Simulation summary

InAs$_{0.3125}$P$_{0.6875}$/In$_{0.9375}$Al$_{0.0625}$As heterostructure grown on In$_{0.6875}$Al$_{0.3125}$As(001) | HSE06 + SOC | barrier height for electrons going from the first layer to the second layer: -0.235 eV | barrier height for holes going from the first layer to the second layer: -0.307 eV | calculated energy gap of the first layer: 0.997 eV | calculated energy gap of the second layer: 0.455 eV
GaAs$_{0.875}$P$_{0.125}$/AlAs$_{0.75}$P$_{0.25}$ heterostructure grown on GaAs(001) | HSE06 + SOC | barrier height for electrons going from the first layer to the second layer: -0.102 eV | barrier height for holes going from the first layer to the second layer: 0.642 eV | calculated energy gap of the first layer: 1.401 eV | calculated energy gap of the second layer: 1.941 eV
In$_{0.5}$Al$_{0.5}$P/Al$_{0.6875}$Ga$_{0.3125}$As heterostructure grown on GaAs(001) | HSE06 + SOC | barrier height for electrons going from the first layer to the second layer: 0.148 eV | barrier height for holes going from the first layer to the second layer: -0.393 eV | calculated energy gap of the first layer: 2.199 eV | calculated energy gap of the second layer: 1.954 eV
Al$_{0.5}$Ga$_{0.5}$N/In$_{0.25}$Al$_{0.375}$Ga$_{0.375}$N heterostructure grown on GaN(0001) | HSE06 + SOC | barrier height for electrons going from the first layer to the second layer: -0.843 eV | calculated energy gap of the first layer: 4.121 eV | calculated energy gap of the second layer: 2.917 eV
In$_{0.125}$Ga$_{0.875}$P/Al$_{0.75}$Ga$_{0.25}$As heterostructure grown on AlAs(001) | HSE06 + SOC | barrier height for electrons going from the first layer to the second layer: 0.147 eV | barrier height for holes going from the first layer to the second layer: 0.119 eV | calculated energy gap of the first layer: 1.705 eV | calculated energy gap of the second layer: 1.971 eV
In$_{0.375}$Al$_{0.625}$P/In$_{0.0625}$Al$_{0.9375}$As heterostructure grown on GaAs(001) | HSE06 + SOC | barrier height for electrons going from the first layer to the second layer: 0.105 eV | barrier height for holes going from the first layer to the second layer: -0.323 eV | calculated energy gap of the first layer: 2.141 eV | calculated energy gap of the second layer: 1.923 eV
In$_{0.6875}$Ga$_{0.3125}$As/GaAs$_{0.625}$Sb$_{0.375}$ heterostructure grown on InP(001) | HSE06 + SOC | barrier height for electrons going from the first layer to the second layer: 0.456 eV | barrier height for holes going from the first layer to the second layer: -0.297 eV | calculated energy gap of the first layer: 0.477 eV | calculated energy gap of the second layer: 0.637 eV
Al0.8125Ga0.1875As/ZnSe on GaAs(110) | HSE06 + SOC (remark: this method failed a lab check: barrier for electrons) | barrier height for electrons going from the first layer to the second layer: -0.258 eV
Al0.8125Ga0.1875As/In0.5625Al0.4375P on GaAs(001) | HSE06 + SOC | barrier height for electrons going from the first layer to the second layer: -0.004 eV | barrier height for holes going from the first layer to the second layer: 0.240 eV | calculated energy gap of the first layer: 1.967 eV | calculated energy gap of the second layer: 2.203 eV
GaAs/In$_{0.625}$Al$_{0.1875}$Ga$_{0.1875}$P heterostructure grown on Al$_{0.75}$Ga$_{0.25}$As(001) | HSE06 + SOC | barrier height for electrons going from the first layer to the second layer: 0.191 eV | barrier height for holes going from the first layer to the second layer: 0.550 eV | calculated energy gap of the first layer: 1.278 eV | calculated energy gap of the second layer: 2.020 eV
LaGa0.5Sc0.5O3/AgTaO3 on AgTaO3(001) | a dielectric-dependent hybrid + SOC (remark: this method failed a lab check: barrier for electrons) | barrier height for electrons going from the first layer to the second layer: -2.759 eV
PbSn$_{0.75}$Ti$_{0.25}$O$_{3}$/SrHfO$_{3}$ heterostructure grown on Ba$_{0.5}$Pb$_{0.5}$SnO$_{3}$(001) | a dielectric-dependent hybrid + SOC (remark: this method failed a lab check: barrier for electrons) | barrier height for electrons going from the first layer to the second layer: 1.993 eV
SrZrO$_{3}$/Sr$_{0.5}$Pb$_{0.5}$HfO$_{3}$ heterostructure grown on Sr$_{0.5}$Pb$_{0.5}$HfO$_{3}$(001) | a dielectric-dependent hybrid + SOC (remark: this method failed a lab check: barrier for electrons) | barrier height for electrons going from the first layer to the second layer: -0.422 eV
Al$_{0.8125}$Ga$_{0.1875}$As$_{0.125}$P$_{0.875}$/Al$_{0.1875}$Ga$_{0.8125}$P heterostructure grown on GaP(001) | HSE06 + SOC | barrier height for electrons going from the first layer to the second layer: 0.391 eV | barrier height for holes going from the first layer to the second layer: -0.245 eV | calculated energy gap of the first layer: 2.087 eV | calculated energy gap of the second layer: 2.233 eV
In0.75Ga0.25As/In0.875Al0.125As on InP(001) | HSE06 + SOC | barrier height for electrons going from the first layer to the second layer: 0.127 eV | barrier height for holes going from the first layer to the second layer: 0.025 eV | calculated energy gap of the first layer: 0.448 eV | calculated energy gap of the second layer: 0.600 eV
GaAs$_{0.5}$Sb$_{0.5}$/In$_{0.4375}$Al$_{0.5625}$As heterostructure grown on InP(110) | HSE06 + SOC | barrier height for electrons going from the first layer to the second layer: 0.085 eV | barrier height for holes going from the first layer to the second layer: 0.686 eV | calculated energy gap of the first layer: 0.726 eV | calculated energy gap of the second layer: 1.497 eV
In$_{0.5}$Ga$_{0.5}$As/InAs$_{0.125}$P$_{0.875}$ heterostructure grown on InP(001) | HSE06 + SOC | barrier height for electrons going from the first layer to the second layer: 0.231 eV | barrier height for holes going from the first layer to the second layer: 0.351 eV | calculated energy gap of the first layer: 0.652 eV | calculated energy gap of the second layer: 1.234 eV
LaScO$_{3}$/KTaO$_{3}$ heterostructure grown on NdScO$_{3}$(001) | a dielectric-dependent hybrid + SOC (remark: this method failed a lab check: barrier for electrons) | barrier height for electrons going from the first layer to the second layer: -2.502 eV
Al$_{0.375}$Ga$_{0.625}$As$_{0.1875}$Sb$_{0.8125}$/InAs heterostructure grown on InAs$_{0.9375}$P$_{0.0625}$(001) | HSE06 + SOC | barrier height for electrons going from the first layer to the second layer: -1.077 eV | barrier height for holes going from the first layer to the second layer: 0.377 eV | calculated energy gap of the first layer: 1.006 eV | calculated energy gap of the second layer: 0.306 eV
In$_{0.75}$Ga$_{0.25}$As$_{0.75}$Sb$_{0.25}$/InAs heterostructure grown on InAs(001) | HSE06 + SOC | barrier height for electrons going from the first layer to the second layer: -0.061 eV | barrier height for holes going from the first layer to the second layer: 0.223 eV | calculated energy gap of the first layer: 0.137 eV | calculated energy gap of the second layer: 0.300 eV
AlAs$_{0.875}$P$_{0.125}$/Ge heterostructure grown on Ge(110) | HSE06 + SOC (remark: this method failed a lab check: barrier for electrons) | barrier height for electrons going from the first layer to the second layer: 0.039 eV
Si$_{0.46875}$Ge$_{0.53125}$/Si$_{0.96875}$Sn$_{0.03125}$ heterostructure grown on Si$_{0.5}$Ge$_{0.5}$(001) | HSE06 + SOC | barrier height for electrons going from the first layer to the second layer: -0.397 eV | barrier height for holes going from the first layer to the second layer: 0.256 eV | calculated energy gap of the first layer: 0.965 eV | calculated energy gap of the second layer: 0.824 eV
CaSnO$_{3}$/KTaO$_{3}$ heterostructure grown on KTaO$_{3}$(001) | a dielectric-dependent hybrid + SOC (remark: this method failed a lab check: barrier for electrons) | barrier height for electrons going from the first layer to the second layer: -0.436 eV
Sr$_{0.5}$Ca$_{0.5}$SnO$_{3}$/KNbO$_{3}$ heterostructure grown on GdScO$_{3}$(001) | a dielectric-dependent hybrid + SOC (remark: this method failed a lab check: barrier for electrons) | barrier height for electrons going from the first layer to the second layer: -1.177 eV
In$_{0.8125}$Ga$_{0.1875}$As/InAs$_{0.4375}$P$_{0.5625}$ heterostructure grown on In$_{0.9375}$Al$_{0.0625}$P(001) | HSE06 + SOC | barrier height for electrons going from the first layer to the second layer: 0.218 eV | barrier height for holes going from the first layer to the second layer: 0.252 eV | calculated energy gap of the first layer: 0.428 eV | calculated energy gap of the second layer: 0.898 eV
MgS$_{0.3125}$Te$_{0.6875}$/ZnTe heterostructure grown on GaSb(001) | HSE06 + SOC | barrier height for electrons going from the first layer to the second layer: -0.007 eV | barrier height for holes going from the first layer to the second layer: -0.734 eV | calculated energy gap of the first layer: 2.700 eV | calculated energy gap of the second layer: 1.959 eV
Hg$_{0.5}$Mg$_{0.5}$S/Cd$_{0.125}$Mg$_{0.875}$S heterostructure grown on InP(001) | HSE06 + SOC | barrier height for electrons going from the first layer to the second layer: 1.264 eV | barrier height for holes going from the first layer to the second layer: 0.609 eV | calculated energy gap of the first layer: 1.959 eV | calculated energy gap of the second layer: 3.832 eV
GaAs$_{0.6875}$P$_{0.3125}$/GaAs$_{0.9375}$P$_{0.0625}$ heterostructure grown on AlAs$_{0.8125}$P$_{0.1875}$(001) | HSE06 + SOC | barrier height for electrons going from the first layer to the second layer: -0.128 eV | barrier height for holes going from the first layer to the second layer: -0.089 eV | calculated energy gap of the first layer: 1.611 eV | calculated energy gap of the second layer: 1.395 eV
GaAs$_{0.6875}$P$_{0.3125}$/In$_{0.25}$Ga$_{0.75}$As$_{0.5625}$P$_{0.4375}$ heterostructure grown on GaAs(001) | HSE06 + SOC | barrier height for electrons going from the first layer to the second layer: -0.148 eV | barrier height for holes going from the first layer to the second layer: 0.069 eV | calculated energy gap of the first layer: 1.550 eV | calculated energy gap of the second layer: 1.470 eV
Zn$_{0.5}$Cd$_{0.5}$S$_{0.25}$Se$_{0.75}$/Zn$_{0.5}$Mg$_{0.5}$S$_{0.3125}$Se$_{0.6875}$ heterostructure grown on ZnSe$_{0.75}$Te$_{0.25}$(110) | HSE06 + SOC | barrier height for electrons going from the first layer to the second layer: 0.604 eV | barrier height for holes going from the first layer to the second layer: 0.462 eV | calculated energy gap of the first layer: 1.903 eV | calculated energy gap of the second layer: 2.969 eV
In$_{0.4375}$Al$_{0.5625}$As/InP heterostructure grown on InP(001) | HSE06 + SOC | barrier height for electrons going from the first layer to the second layer: -0.310 eV | barrier height for holes going from the first layer to the second layer: 0.166 eV | calculated energy gap of the first layer: 1.528 eV | calculated energy gap of the second layer: 1.384 eV
KTaO3/Ba0.5Pb0.5TiO3 on Ba0.5Pb0.5TiO3(001) | a dielectric-dependent hybrid + SOC (remark: this method failed a lab check: barrier for electrons) | barrier height for electrons going from the first layer to the second layer: -0.185 eV